First-principles data

At the HSEsol+SOC level, the Tl2Pd (101) surface [I4/mcm] (6.5 Å thick film) shows a calculated energy band gap of 0.0 eV. In the lab, bulk Tl2Pd (C16, I4/mcm) shows a band gap of 0 eV (a metal, no gap).
At the rMS-RPBEl level, the Rh2CaB2 (010) surface [Fddd] (9.2 Å thick film) shows a calculated energy band gap of 0.0 eV.
At the HSE06 level, the (11-20) surface of Ta3MoGa2C2 [P3m1] (7.7 Å film) shows a calculated energy band gap of 0.0 eV.
At the HSE06 level, the (110) surface of PdAl4Si [I41/amd] (8.4 Å film) shows a calculated energy band gap of 0.0 eV.
At the PBEsol level, Ru2PbO6 [P-31m] shows a calculated energy band gap of 0.0 eV.
At the PBEsol+DMFT level, the MnK2GeF6 (10-10) surface [R-3] (5.2 Å thick film) shows a calculated energy band gap of 5.1 eV.
According to OFR2, RuCr3V3Mn [Pmmm] has a calculated energy band gap of 0.0 eV.
According to HSE06, the (110) surface of SrGeN2 [I-42d] (6.0 Å film) has a calculated energy band gap of 2.7 eV.
According to HSE06, a (010) slab of Mg2BN2Br (~10 Å thick, outermost B replaced by Ga) has a calculated energy band gap of 3.0 eV.
According to HISS+SOC, the InAg3Ca (100) surface [I4mm] (4.1 Å thick film) has a calculated energy band gap of 0.0 eV.
At the HSE06 level, the ZnCo2Si (110) surface [P4/mmm] (7.6 Å thick film) shows a calculated energy band gap of 0.0 eV.
At the DD-RSH-CAM level, BiAg3Rb2CsSb [R3m] shows a calculated energy band gap of 1.9 eV.
At the HSE06 level, the InScSe2 (11-20) surface [R-3m] (9.6 Å thick film) shows a calculated energy band gap of 1.1 eV.
According to rev-vdW-DF2, Cu2WSe4 [P-42m] has a calculated energy band gap of 0.9 eV.
At the PBEsol level, a (100) slab of RuWV (~8 Å thick, outermost Ru replaced by Fe) shows a calculated energy band gap of 0.0 eV.
At the PBEsol level, ordered FeCoSi0.25Ge0.75 [Pm] shows a calculated energy band gap of 0.0 eV.
According to HSE12s, La2NiSn4 [Amm2] has a calculated energy band gap of 0.0 eV.
According to HSE06, the (010) surface of Sr3Al2Si2 [Immm] (11.9 Å film) has a calculated energy band gap of 0.0 eV.
According to HSE06, the AgBaSi (11-20) surface [P6_3/mmc] (4.4 Å thick film) has a calculated energy band gap of 0.0 eV.
According to r2SCAN, a (010)-oriented surface of iron dinitride (FeN2) [Pnnm] (9.1 Å thick film) has a calculated energy band gap of 0.0 eV.
At the PBEsol level, the Pd2LaMg2 (100) surface [I4/mmm] (6.2 Å thick film) shows a calculated energy band gap of 0.0 eV.
According to HSE06, ordered GeS0.5Te0.5 [P2_1/m] has a calculated energy band gap of 0.8 eV.
According to PBEsol, the HgRb2GeSe4 (001) surface [I-42m] (10.4 Å thick film) has a calculated energy band gap of 0.0 eV.
According to LDA, TlScSe2 [R-3m] has a calculated energy band gap of 0.6 eV.